Q: What does LC-ωPBE give for SiSSe [P21/c] (+2% uniaxial strain along [001], other dimensions held)?
A: The onset of strong absorption (10 per μm) is 9.152 eV, the reflectance at 589 nm is 8.993 %, the refractive index at 589 nm is 1.857, the extinction coefficient at 589 nm is 0.000, the refractive index at 193 nm is 2.054 and the extinction coefficient at 193 nm is 0.000.

Q: What does HSE06 hybrid DFT give for coesite (SiO2) (biaxially strained by +2% in the (100) plane)?
A: The onset of strong absorption (10 per μm) is 9.251 eV, the reflectance at 589 nm is 4.518 %, the refractive index at 589 nm is 1.540, the extinction coefficient at 589 nm is 0.000, the refractive index at 193 nm is 1.642 and the extinction coefficient at 193 nm is 0.000.
Measurements on unstrained SiO2 (coesite, C2/c) find a refractive index of 1.596 (at 589 nm, mean index).

Q: What does r2SCAN meta-GGA give for ordered Al0.75Ga0.25O [#5] ((001)-plane biaxial strain: +2%, cell clamped out of plane)?
A: The onset of strong absorption (10 per μm) is 3.068 eV, the reflectance at 589 nm is 13.58 %, the refractive index at 589 nm is 2.167, the extinction coefficient at 589 nm is 0.000, the refractive index at 193 nm is 1.919 and the extinction coefficient at 193 nm is 0.725.

Task: estimate the HSE06 hybrid DFT result for In3Al2AsSb4 [#44].
Answer: onset of strong absorption (10 per μm) 1.885 eV, reflectance at 589 nm 38.56 %, refractive index at 589 nm 4.121, extinction coefficient at 589 nm 0.778, refractive index at 193 nm 0.940 and extinction coefficient at 193 nm 2.360

Task: estimate the r2SCAN meta-GGA result for Ga2AlB2N5 [#160].
Answer: onset of strong absorption (10 per μm) 4.979 eV, reflectance at 589 nm 14.95 %, refractive index at 589 nm 2.261, extinction coefficient at 589 nm 0.000, refractive index at 193 nm 2.786 and extinction coefficient at 193 nm 0.563

Task: estimate the HSE06 hybrid DFT result for CdGe2Br6 [#12] (with the lattice vectors of PbGe2Br6).
Answer: onset of strong absorption (10 per μm) 4.058 eV, reflectance at 589 nm 15.85 %, refractive index at 589 nm 2.323, extinction coefficient at 589 nm 0.000, refractive index at 193 nm 1.902 and extinction coefficient at 193 nm 2.106

Q: What does TM give for HfSn2PtS8 [#156] (biaxially strained by +2.4% in the (0001) plane)?
A: The onset of strong absorption (10 per μm) is 1.866 eV, the reflectance at 589 nm is 35.84 %, the refractive index at 589 nm is 3.747, the extinction coefficient at 589 nm is 0.909, the refractive index at 193 nm is 2.407 and the extinction coefficient at 193 nm is 1.883.

Task: estimate the r2SCAN meta-GGA result for MgCd3SeTe3 [#156] (biaxially strained by -3.6% in the (0001) plane).
Answer: onset of strong absorption (10 per μm) 2.895 eV, reflectance at 589 nm 23.06 %, refractive index at 589 nm 2.840, extinction coefficient at 589 nm 0.138, refractive index at 193 nm 1.848 and extinction coefficient at 193 nm 2.131

Task: estimate the DFT (PBEsol) result for K2LaYO4 [#10].
Answer: onset of strong absorption (10 per μm) 4.326 eV, reflectance at 589 nm 11.76 %, refractive index at 589 nm 2.044, extinction coefficient at 589 nm 0.000, refractive index at 193 nm 2.211 and extinction coefficient at 193 nm 1.002

Task: estimate the HSE06+D3(BJ) result for CH6N3O4Re [#2] (4 GPa).
Answer: onset of strong absorption (10 per μm) 5.489 eV, reflectance at 589 nm 10.03 %, refractive index at 589 nm 1.927, extinction coefficient at 589 nm 0.000, refractive index at 193 nm 1.810 and extinction coefficient at 193 nm 1.045

Q: What does HSE06 hybrid DFT give for LaF3 [#194] (+2% axial strain along [0001] at fixed cross-section)?
A: The onset of strong absorption (10 per μm) is 9.834 eV, the reflectance at 589 nm is 5.453 %, the refractive index at 589 nm is 1.609, the extinction coefficient at 589 nm is 0.000, the refractive index at 193 nm is 1.709 and the extinction coefficient at 193 nm is 0.000.
When unstrained LaF3 (P-3c1) is measured, the refractive index is 1.6 (approximate).

Q: What does r2SCAN meta-GGA give for orthorhombic AgCNS [#58]?
A: The onset of strong absorption (10 per μm) is 3.853 eV, the reflectance at 589 nm is 13.48 %, the refractive index at 589 nm is 2.160, the extinction coefficient at 589 nm is 0.000, the refractive index at 193 nm is 1.669 and the extinction coefficient at 193 nm is 0.973.

Task: estimate the DFT (PBEsol) result for GaAl2B2P5 [#160].
Answer: onset of strong absorption (10 per μm) 2.757 eV, reflectance at 589 nm 32.84 %, refractive index at 589 nm 3.682, extinction coefficient at 589 nm 0.101, refractive index at 193 nm 1.532 and extinction coefficient at 193 nm 2.988

Task: estimate the HSE06+D3 result for CO14 [#166].
Answer: onset of strong absorption (10 per μm) 6.761 eV, reflectance at 589 nm 4.257 %, refractive index at 589 nm 1.520, extinction coefficient at 589 nm 0.000, refractive index at 193 nm 1.776 and extinction coefficient at 193 nm 0.001

Q: What does DFT (PBEsol) give for Mg6Cd2Zn4Te3S9 [#6]?
A: The onset of strong absorption (10 per μm) is 3.016 eV, the reflectance at 589 nm is 21.12 %, the refractive index at 589 nm is 2.695, the extinction coefficient at 589 nm is 0.117, the refractive index at 193 nm is 2.192 and the extinction coefficient at 193 nm is 2.033.

Task: estimate the mBJ result for Li3N [Pm-3m].
Answer: onset of strong absorption (10 per μm) 3.212 eV, reflectance at 589 nm 13.11 %, refractive index at 589 nm 2.135, extinction coefficient at 589 nm 0.000, refractive index at 193 nm 1.477 and extinction coefficient at 193 nm 1.053
When Li3N (P6/mmm) is measured, the refractive index is 2.12 (at 589 nm, only one index listed).

Task: estimate the BEEF-vdW result for CSe2 [#64].
Answer: onset of strong absorption (10 per μm) 2.665 eV, reflectance at 589 nm 20.57 %, refractive index at 589 nm 2.660, extinction coefficient at 589 nm 0.000, refractive index at 193 nm 1.499 and extinction coefficient at 193 nm 0.059

Q: What does sX-LDA give for ThCuNO [#129]?
A: The onset of strong absorption (10 per μm) is 3.249 eV, the reflectance at 589 nm is 25.97 %, the refractive index at 589 nm is 3.055, the extinction coefficient at 589 nm is 0.254, the refractive index at 193 nm is 2.990 and the extinction coefficient at 193 nm is 1.762.

Task: estimate the M11 result for PbSnMgTe3 [#15] (ordered, space group C2, 71% unlike pairs) (remark: doubtful: a label or description may not fit the structure that was computed).
Answer: onset of strong absorption (10 per μm) 5.269 eV, reflectance at 589 nm 25.70 %, refractive index at 589 nm 3.057, extinction coefficient at 589 nm 0.000, refractive index at 193 nm 4.115 and extinction coefficient at 193 nm 3.192

Task: estimate the r2SCAN meta-GGA result for KAlSiO4 [#82] (biaxially strained by -1.5% in the (001) plane).
Answer: onset of strong absorption (10 per μm) 7.390 eV, reflectance at 589 nm 4.319 %, refractive index at 589 nm 1.525, extinction coefficient at 589 nm 0.000, refractive index at 193 nm 1.707 and extinction coefficient at 193 nm 0.004
Experiment gives unstrained KAlSiO4 (kaliophilite) a refractive index of 1.532 (at 589 nm).

Q: What does HSE06+D3 give for orthorhombic SiS2 [Ibam] (-4.5% biaxial strain in the (010) plane)?
A: The onset of strong absorption (10 per μm) is 5.193 eV, the reflectance at 589 nm is 12.10 %, the refractive index at 589 nm is 2.067, the extinction coefficient at 589 nm is 0.000, the refractive index at 193 nm is 2.791 and the extinction coefficient at 193 nm is 0.324.

Q: What does HSE06 hybrid DFT give for Y2TaNbO8 [#3] (with the lattice vectors of In2TaNbO8)?
A: The onset of strong absorption (10 per μm) is 5.827 eV, the reflectance at 589 nm is 12.43 %, the refractive index at 589 nm is 2.089, the extinction coefficient at 589 nm is 0.000, the refractive index at 193 nm is 2.886 and the extinction coefficient at 193 nm is 0.573.

Task: estimate the HSE06+D3 result for BNH5Br [#36] (with the lattice vectors of BNH5Cl).
Answer: onset of strong absorption (10 per μm) 7.298 eV, reflectance at 589 nm 6.607 %, refractive index at 589 nm 1.692, extinction coefficient at 589 nm 0.000, refractive index at 193 nm 1.988 and extinction coefficient at 193 nm 0.000

Task: estimate the r2SCAN meta-GGA result for Ag2CaSiS4 [#31] (biaxially strained by +1.5% in the (001) plane).
Answer: onset of strong absorption (10 per μm) 3.487 eV, reflectance at 589 nm 18.38 %, refractive index at 589 nm 2.501, extinction coefficient at 589 nm 0.000, refractive index at 193 nm 2.066 and extinction coefficient at 193 nm 1.377